DFT results

* Mo2ZrTi2 [R-3m]: DFT-r2SCAN resistivity from phonons at 300 K (in the basal plane) 79.74 μΩ cm, resistivity from phonons at 300 K (along c) 44.07 μΩ cm, electron-phonon coupling constant λ 0.939, electrons' mean free path at 300 K 2.098 nm
* MoTiZrN3 [Imm2]: DFT-HSE06 density of states within about 0.2 eV of the Fermi level 0.233 states/eV per atom
* AlAuYLi [F-43m]: DFT-PBEsol (remark: without LO-TO splitting) highest zone-center phonon frequency 341 cm-1
* AgScBa2O4 [P4/mmm]: MACE-MPA-0 (machine-learned potential) elastic constant C44 10.19 GPa, Poisson's ratio (Hill average) 0.341
* SiGe2 [P-3m1]: AM05 formation energy 0.0 eV/atom
* Sn2Pb4SeSTe4 [Cm]: DFT-r2SCAN (remark: doubtful: the cells may differ in a second way, such as a distortion that only some of them made, so their differences needn't come from the stated change) highest zone-centre vibration of the computed cell 191.3 cm⁻¹, energy of mixing from Pb2SnSeTe2 and Pb2SnSTe2 in the P3m1 structure -1.199 meV/atom
* wolframite-type TaGaO4, +1% uniaxial strain along [100]: DFT-PBEsol lowest optical phonon at the zone centre (negative if imaginary) 113.1 cm⁻¹, mean electronic relative permittivity 5.081, long-wavelength refractive index (mean over directions) 2.254
* Al4GaPSb4 [R3m]: DFT-r2SCAN formation energy -0.3 eV/atom
* MoCu2 [P6/mmm]: MACE-MPA-0 (machine-learned potential) volume 13 Å³/atom
* SnCuPdPt [I-4m2]: DFT-PBEsol formation energy -0.4 eV/atom
* Al5PAs4 [I-4]: DFT-r2SCAN volume 22 Å³/atom
* AlIn3As4 [P3m1], +0.75% biaxial strain in the (0001) plane: PET-OMAD-S (machine-learned potential) volume 27 Å³/atom